Simulation summary

LAK on r2SCAN geometries predicts that MgZnO2 (Pmc21) with Mo replacing 6.25% of the Zn atoms, i.e. 1.3×10²¹ Mo atoms per cm³ (ordered alloy, periodic array of neutral dopants, at the undoped r2SCAN lattice, site symmetry 1, no spin-orbit coupling) (remark: not checked against measurements; another form is close in energy, and other methods may prefer it; its carriers are neither clearly free nor bound) has a calculated average energy of the lowest majority-spin Mo d gap state above the VB edge of 1.89 eV, a calculated bottom of the lowest majority-spin Mo d level in the gap (above the valence band edge) of 1.80 eV, a calculated E_top of the lowest majority-spin Mo d gap level, E − E_VBM of 1.99 eV, an occupancy of the lowest-energy majority-spin Mo d level within the gap of 100 % and a share on Mo of the lowest majority-spin Mo d level in the gap of 79 %.